- cubic BN (F-43m, no. 216), C_N-C_N associate, charge -1, spin 1/2, about C2v symmetry, nucleus: B with 4 N at 1.55 to 1.57 Å, 3.05 Å from the atom with the most spin, mean of 4 alike: HSE06 (remark: in a test radical the isotropic part was over 25% off the all-electron value) A(¹¹B) principal value (smallest in magnitude) -0.01 MHz, ¹¹B principal hyperfine component A2 (intermediate in magnitude) 0.72 MHz, ¹¹B hyperfine tensor eigenvalue of largest magnitude 2.58 MHz, part of the ¹¹B hyperfine constant a_iso due to core-electron spin polarization -0.52 MHz